Simulation summary

Crystal & System & Method & Remark & Result \\
\hline
cleavage by OH⁻ in water of the Si–N bond of a corner SiF-NH unit in the silicon nitride cage cluster Si$_{4}$(NH)$_{6}$ with its remaining corners capped by H & 3 further explicit waters, etchant at 1 mol/L, associative path & ωB97M-V/C-PCM//B3LYP-D4 & this method missed its lab check; ωB97M-V's Si-N barriers are far below those from measured etch rates & ΔG‡ at 25 °C (maximum rise in G from the reactants or any prior minimum) 51.3 kJ mol⁻¹; log₁₀(k$_{TST}$/s⁻¹) per bond (25 °C, [etchant] = 1 M) 3.8 \\
aqueous reaction Al(OH)$_{2}$(H$_{2}$O)-OSi(OH)$_{3}$ + HCl (Al–O cleavage, Al silicate cluster model) & 3 further explicit waters, etchant at 1 mol/L, its parts already together, a path on which the metal first binds the new group & LC-ωPBE-D3(BJ)/SMD//B3LYP-D4 & this method missed its lab check; the metal has fewer neighbors than in many solids, so may react far more easily than its film; the metal may hold too few waters; ωB97M-V's barriers on metals are below measured ones; forms with a further bridge, which can be much lower, were left out & ΔG‡ at 25 °C (maximum rise in G from the reactants or any prior minimum) 48.1 kJ mol⁻¹; common logarithm of the transition-state theory (TST) rate per bond per second with 1 molar pre-associated etchant at 25 °C 4.4 \\
the aqueous cleavage of the Si-O bond of Si(CH2Cl)(OH)2-OSiH3 (a cluster model of a low-k film or a silane's monolayer) by water & 3 further explicit waters, in pure water, associative path & ωB97M-V/C-PCM//B3LYP-D4 & this method missed its lab check & ΔG‡ at 25 °C (maximum rise in G from the reactants or any prior minimum) 97.2 kJ mol⁻¹; log10 of the Eyring rate constant per bond (s⁻¹) in pure water at 25 °C -4.2 \\
aqueous-phase hydrolysis of the Si-C linkage by H$_{3}$O⁺ in the Si(NH$_{2}$)$_{3}$-CH$_{2}$SiH$_{3}$ cluster representing SiCN & 3 further explicit waters, etchant at 1 mol/L, associative path & LC-ωPBE-D3(BJ)/SMD//B3LYP-D4 & this method missed its lab check; probably overstates the barrier, as another protonated group would leave first & ΔG‡ at 25 °C (maximum rise in G from the reactants or any prior minimum) 146.9 kJ mol⁻¹; log₁₀(k$_{TST}$/s⁻¹) per bond (25 °C, [etchant] = 1 M) -12.9 \\
Si–O scission (cluster: Si(OSiH$_{3}$)(CH$_{3}$)$_{2}$-OSiH$_{3}$, model for: low-k OSG, etchant: HF, solvent: water) & 3 further explicit waters, etchant at 1 mol/L, associative path & PBE0-D3(BJ)/SMD//B3LYP-D4 & this method missed its lab check & ΔG‡ at 25 °C (maximum rise in G from the reactants or any prior minimum) 90.3 kJ mol⁻¹; log₁₀(k$_{TST}$/s⁻¹) per bond (25 °C, [etchant] = 1 M) -3.0 \\
cleavage of the Ge–Ge bond in the Ge cluster model Ge(GeH$_{3}$)$_{2}$F-GeH$_{3}$ by aqueous HF$_{2}$⁻ & 3 further explicit waters, etchant at 1 mol/L, associative path & ωB97M-V/C-PCM//B3LYP-D4 & this method missed its lab check; ωB97M-V's barriers for Ge and SiGe are far above those from measured etch rates & ΔG‡ at 25 °C (maximum rise in G from the reactants or any prior minimum) 123.9 kJ mol⁻¹; log₁₀(k$_{TST}$/s⁻¹) per bond (25 °C, [etchant] = 1 M) -8.9 \\
aqueous-phase scission of the Si-O linkage by H$_{2}$F$_{3}$⁻ in the Si(OSiH$_{3}$)$_{2}$(CH$_{3}$)-OSiH$_{3}$ cluster representing an organosilicate low-κ dielectric & 3 further explicit waters, etchant at 1 mol/L, associative path & ωB97M-V/SMD//B3LYP-D4 & this method missed its lab check & ΔG‡ at 25 °C (maximum rise in G from the reactants or any prior minimum) 65.4 kJ mol⁻¹; log₁₀(k$_{TST}$/s⁻¹) per bond (25 °C, [etchant] = 1 M) 1.3; log k$_{2}$ (Eyring, per bond, k$_{2}$ in M⁻¹ s⁻¹, 25 °C, infinite dilution) 1.3 \\
the aqueous cleavage of the Si-O bond of SiF3-OGe(OH)3 (a cluster model of SiGe's oxide) by water & 3 further explicit waters, in pure water, associative path & ωB97M-V/SMD//B3LYP-D4 & this method missed its lab check & ΔG‡ at 25 °C (maximum rise in G from the reactants or any prior minimum) 26.6 kJ mol⁻¹; log10 of the Eyring rate constant per bond (s⁻¹) in pure water at 25 °C 8.1 \\
aqueous Si(OH)$_{3}$-CH$_{2}$SiH$_{3}$ + HF$_{2}$⁻ reaction (Si-C bond broken, SiC or SiCO cluster model) & 2 further explicit waters, etchant at 1 mol/L, an alternative to the lowest path found, dissociative path & PBE0-D3(BJ)/SMD//B3LYP-D4 & this method missed its lab check & ΔG‡ at 25 °C (maximum rise in G from the reactants or any prior minimum) 167.4 kJ mol⁻¹ \\
wet chemical oxidation of the Si-Si bond of Si(SiH$_{3}$)$_{2}$(OH)-SiH$_{3}$ (Si cluster model) with aqueous H$_{2}$O$_{2}$ & 1 further explicit water, etchant at 1 mol/L, multistep oxidation & ωB97M-V/SMD//B3LYP-D4 & this method missed its lab check & ΔG‡ at 25 °C (maximum rise in G from the reactants or any prior minimum) 123.0 kJ mol⁻¹; log₁₀(k$_{TST}$/s⁻¹) per bond (25 °C, [etchant] = 1 M) -8.8; log k$_{2}$ (Eyring, per bond, k$_{2}$ in M⁻¹ s⁻¹, 25 °C, infinite dilution) -8.8 \\
Nb–N bond-breaking reaction of NbO(OH)2-NHNbO(OH)2 (a cluster representing an oxidized niobium nitride surface) with F⁻ in water & with 3 extra explicit water molecules and 1 M etchant, route where the new group first attaches to the metal & PBE0-D3(BJ)/SMD//B3LYP-D4 & this method missed its lab check; the vibrations don't confirm a saddle; the metal has fewer neighbors than in many solids, so may react far more easily than its film; the metal may hold too few waters; ωB97M-V's barriers on metals are below measured ones; forms with a further bridge, which can be much lower, were left out & ΔG‡ at 25 °C (maximum rise in G from the reactants or any prior minimum) 43.3 kJ mol⁻¹; log₁₀(k$_{TST}$/s⁻¹) per bond (25 °C, [etchant] = 1 M) 5.2 \\
the aqueous cleavage of the Si-N bond of Si(NH2)2(OH)-NHSiH3 (a cluster model of silicon nitride) by H2F3⁻ & 3 further explicit waters, etchant at 1 mol/L, associative path & PBE0-D3(BJ)/SMD//B3LYP-D4 & this method missed its lab check; probably overstates the barrier, as another protonated group would leave first; ωB97M-V's Si-N barriers are far below those from measured etch rates & ΔG‡ at 25 °C (maximum rise in G from the reactants or any prior minimum) 46.0 kJ mol⁻¹; log₁₀(k$_{TST}$/s⁻¹) per bond (25 °C, [etchant] = 1 M) 4.7 \\
cleavage by aqueous HCl of the Zr–N bond in a Zr(OH)$_{3}$-NH$_{2}$ cluster modeling the oxidized surface of zirconium nitride & 3 further explicit waters, etchant at 1 mol/L, its parts already together, a path on which the metal first binds the new group & ωB97M-V/SMD//B3LYP-D4 & this method missed its lab check; the metal has fewer neighbors than in many solids, so may react far more easily than its film; the metal may hold too few waters; ωB97M-V's barriers on metals are below measured ones & ΔG‡ at 25 °C (maximum rise in G from the reactants or any prior minimum) 58.4 kJ mol⁻¹; common logarithm of the transition-state theory (TST) rate per bond per second with 1 molar pre-associated etchant at 25 °C 2.6 \\
combined attack of HF(aq) and H$_{3}$O⁺(aq) that cleaves the Si–N bond in silicon nitride modeled as the cluster Si(NH$_{2}$)(OH)$_{2}$-NH$_{2}$ & 3 further explicit waters, etchant at 1 mol/L, its parts already together, associative path & DLPNO-CCSD(T)/CBS//B3LYP-D4 plus ωB97M-V/SMD solvation & this method missed its lab check; ωB97M-V's Si-N barriers are far below those from measured etch rates & ΔG‡ at 25 °C (maximum rise in G from the reactants or any prior minimum) 49.2 kJ mol⁻¹; common logarithm of the transition-state theory (TST) rate per bond per second with 1 molar pre-associated etchant at 25 °C 4.2 \\
aqueous Si–N cleavage of the Si(OH)$_{2}$F-NHSiH$_{3}$ cluster model of SiN_x with water as the reactant and H$_{3}$PO$_{4}$ as the promoter & 3 further explicit waters, etchant at 1 mol/L, an alternative to the lowest path found, associative path & ωB97M-V/SMD//B3LYP-D4 & this method missed its lab check; ωB97M-V's Si-N barriers are far below those from measured etch rates & ΔG‡ at 25 °C (maximum rise in G from the reactants or any prior minimum) 50.4 kJ mol⁻¹ \\
H$_{3}$PO$_{4}$ attack on Si(OH)$_{3}$-F with Si–F cleavage in water & 3 further explicit waters, etchant at 1 mol/L, an alternative to the lowest path found, associative path & ωB97M-V/C-PCM//B3LYP-D4 & this method missed its lab check & ΔG‡ at 25 °C (maximum rise in G from the reactants or any prior minimum) 82.9 kJ mol⁻¹ \\
the aqueous cleavage of the Si-Si bond of SiH(SiH3)(OH)-SiH3 (a cluster model of silicon) by HF2⁻ & 3 further explicit waters, etchant at 1 mol/L, associative path & LC-ωPBE-D3(BJ)/SMD//B3LYP-D4 & this method missed its lab check & ΔG‡ at 25 °C (maximum rise in G from the reactants or any prior minimum) 81.1 kJ mol⁻¹; log₁₀(k$_{TST}$/s⁻¹) per bond (25 °C, [etchant] = 1 M) -1.4 \\
Si–O bond cleavage in Si(OSiH$_{3}$)(OH)$_{2}$-OH (a cluster model of SiO$_{2}$) by HF$_{2}$⁻ in aqueous solution & 3 further explicit waters, etchant at 1 mol/L, associative path & ωB97M-V/SMD//B3LYP-D4 & this method missed its lab check & ΔG‡ at 25 °C (maximum rise in G from the reactants or any prior minimum) 46.1 kJ mol⁻¹; log₁₀(k$_{TST}$/s⁻¹) per bond (25 °C, [etchant] = 1 M) 4.7; log k$_{2}$ (Eyring, per bond, k$_{2}$ in M⁻¹ s⁻¹, 25 °C, infinite dilution) 4.7 \\
Si–O bond cleavage in Si(OH)$_{3}$-OSi(OH)$_{3}$ (SiO$_{2}$ cluster model) by HF with H$_{3}$PO$_{4}$ in aqueous solution & 3 further explicit waters, etchant at 1 mol/L, its parts already together, associative path & ωB97M-V/C-PCM//B3LYP-D4 & this method missed its lab check & ΔG‡ at 25 °C (maximum rise in G from the reactants or any prior minimum) 64.8 kJ mol⁻¹; common logarithm of the transition-state theory (TST) rate per bond per second with 1 molar pre-associated etchant at 25 °C 1.4 \\
the aqueous cleavage of the Ge-H bond of GeH(GeH3)2-H (a cluster model of germanium) by water & 1 further explicit water, in pure water, direct path with no adduct & ωB97M-V/C-PCM//B3LYP-D4 & this method missed its lab check; ωB97M-V's barriers for Ge and SiGe are far above those from measured etch rates & ΔG‡ at 25 °C (maximum rise in G from the reactants or any prior minimum) 214.6 kJ mol⁻¹; log10 of the Eyring rate constant per bond (s⁻¹) in pure water at 25 °C -24.8 \\
Si-Ge bond oxidation in SiGe (modeled as a SiH(GeH$_{3}$)F-GeH$_{3}$ cluster) by peracetic acid (PAA) in aqueous solution & 3 further explicit waters, etchant at 1 mol/L, multistep oxidation & PBE0-D3(BJ)/SMD//B3LYP-D4 & this method missed its lab check; ωB97M-V's barriers for Ge and SiGe are far above those from measured etch rates & ΔG‡ at 25 °C (maximum rise in G from the reactants or any prior minimum) 63.4 kJ mol⁻¹; log₁₀(k$_{TST}$/s⁻¹) per bond (25 °C, [etchant] = 1 M) 1.7 \\
aqueous cleavage of the Sn-O bond of Sn(CH3)(OH)2-OSn(OH)2CH3 (a cluster model of a tin-oxo resist) by HF with H3O⁺ & 3 further explicit waters, etchant at 1 mol/L, its parts already together, an alternative to the lowest path found, a path on which the metal first binds the new group & r2SCAN-D4/SMD//B3LYP-D4 & this method missed its lab check; the metal has fewer neighbors than in many solids, so may react far more easily than its film; the metal may hold too few waters; ωB97M-V's barriers on metals are below measured ones; forms with a further bridge, which can be much lower, were left out & ΔG‡ at 25 °C (maximum rise in G from the reactants or any prior minimum) 50.9 kJ mol⁻¹ \\
the aqueous cleavage of the Si-N bond of Si(NH2)3-NHSiH3 (a cluster model of silicon nitride) by water (helped by H3PO4) & 3 further explicit waters, etchant at 1 mol/L, an alternative to the lowest path found, associative path & LC-ωPBE-D3(BJ)/SMD//B3LYP-D4 & this method missed its lab check; ωB97M-V's Si-N barriers are far below those from measured etch rates & ΔG‡ at 25 °C (maximum rise in G from the reactants or any prior minimum) 84.8 kJ mol⁻¹ \\
aqueous-phase reaction of NH$_{2}$O⁻ with SiH$_{2}$(SiH$_{3}$)-SiH$_{3}$ (Si cluster model) that breaks the Si-Si bond & 3 further explicit waters, etchant at 1 mol/L, associative path & ωB97M-V/C-PCM//B3LYP-D4 & this method missed its lab check & ΔG‡ at 25 °C (maximum rise in G from the reactants or any prior minimum) 55.1 kJ mol⁻¹; log₁₀(k$_{TST}$/s⁻¹) per bond (25 °C, [etchant] = 1 M) 3.1 \\
Si–N bond cleavage in SiH$_{2}$(NH$_{2}$)–NHSiH$_{3}$ (cluster model of H-rich nitride or polysilazane) by H$_{3}$PO$_{4}$ in aqueous solution & 3 further explicit waters, etchant at 1 mol/L, associative path & ωB97M-V/C-PCM//B3LYP-D4 & this method missed its lab check; probably overstates the barrier, as another protonated group would leave first; ωB97M-V's Si-N barriers are far below those from measured etch rates & ΔG‡ at 25 °C (maximum rise in G from the reactants or any prior minimum) 45.1 kJ mol⁻¹; log₁₀(k$_{TST}$/s⁻¹) per bond (25 °C, [etchant] = 1 M) 4.9 \\
hydrolytic Si-O cleavage of SiF$_{3}$-OB(OH)$_{2}$ (a cluster representing borosilicate glass) by aqueous acid (H$_{3}$O⁺) & 3 further explicit waters, etchant at 1 mol/L, an alternative to the lowest path found, associative path & ωB97M-V/C-PCM//B3LYP-D4 & this method missed its lab check; rough, as a constrained structure stands in for a saddle; probably too high, as the hydronium must stay beside the bond & ΔG‡ at 25 °C (maximum rise in G from the reactants or any prior minimum) 89.4 kJ mol⁻¹ \\
the aqueous cleavage of the Si-O bond of Si(OH)2F-OSi(OH)3 (a cluster model of SiO2) by OH⁻ & 6 further explicit waters, etchant at 1 mol/L, associative path & LC-ωPBE-D3(BJ)/SMD//B3LYP-D4 & this method missed its lab check & ΔG‡ at 25 °C (maximum rise in G from the reactants or any prior minimum) 45.5 kJ mol⁻¹; log₁₀(k$_{TST}$/s⁻¹) per bond (25 °C, [etchant] = 1 M) 4.8 \\
HO$_{2}$⁻ oxidation of the germanium–hydrogen bond of Ge(GeH$_{3}$)F$_{2}$-H, a cluster representing germanium, in aqueous medium & 3 further explicit waters, etchant at 1 mol/L, an alternative to the lowest path found, multistep oxidation & r2SCAN-D4/SMD//B3LYP-D4 & this method missed its lab check; ωB97M-V's barriers for Ge and SiGe are far above those from measured etch rates & ΔG‡ at 25 °C (maximum rise in G from the reactants or any prior minimum) 66.4 kJ mol⁻¹ \\
the aqueous cleavage of the Hf-O bond of Hf(OH)3-OTi(OH)3 (a cluster model of doped or mixed HfO2) by H3PO4 & 3 further explicit waters, etchant at 1 mol/L, a path on which the metal first binds the new group & ωB97M-V/C-PCM//B3LYP-D4 & this method missed its lab check; the metal has fewer neighbors than in many solids, so may react far more easily than its film; the metal may hold too few waters; ωB97M-V's barriers on metals are below measured ones; forms with a further bridge, which can be much lower, were left out & ΔG‡ at 25 °C (maximum rise in G from the reactants or any prior minimum) 117.1 kJ mol⁻¹; log₁₀(k$_{TST}$/s⁻¹) per bond (25 °C, [etchant] = 1 M) -7.7 \\
the aqueous oxidation of the Si-Si bond of SiH2-SiH2 in the ring SiH2(SiH2)4 (a cluster model of amorphous silicon) by HO2⁻ & 3 further explicit waters, etchant at 1 mol/L, multistep oxidation & r2SCAN-D4/SMD//B3LYP-D4 & this method missed its lab check & ΔG‡ at 25 °C (maximum rise in G from the reactants or any prior minimum) 26.5 kJ mol⁻¹; log₁₀(k$_{TST}$/s⁻¹) per bond (25 °C, [etchant] = 1 M) 8.1 \\
the aqueous oxidation of the In-Sb bond of InCl2(H2O)-SbH2 (a cluster model of InSb) by Br2 & 3 further explicit waters, etchant at 1 mol/L, one-step oxidation & ωB97M-V/C-PCM//B3LYP-D4 & this method missed its lab check; rough, as its top isn't a saddle; B3LYP-D4 and ωB97M-V disagree, so the saddle may be misplaced; the metal has fewer neighbors than in many solids, so may react far more easily than its film; the metal may hold too few waters; ωB97M-V's barriers on metals are below measured ones & ΔG‡ at 25 °C (maximum rise in G from the reactants or any prior minimum) 55.2 kJ mol⁻¹; log₁₀(k$_{TST}$/s⁻¹) per bond (25 °C, [etchant] = 1 M) 3.1 \\
aqueous reaction between the HF$_{2}$⁻ anion and SiH(SiH$_{3}$)$_{2}$-H (a cluster analogue of silicon) that breaks the Si–H bond & no further explicit waters, etchant at 1 mol/L, associative path & DLPNO-CCSD(T)/CBS//B3LYP-D4 plus ωB97M-V/SMD solvation & this method missed its lab check; with so few waters the separated reactants lie too high, so the etchant seems too reactive & ΔG‡ at 25 °C (maximum rise in G from the reactants or any prior minimum) 79.4 kJ mol⁻¹; log₁₀(k$_{TST}$/s⁻¹) per bond (25 °C, [etchant] = 1 M) -1.1 \\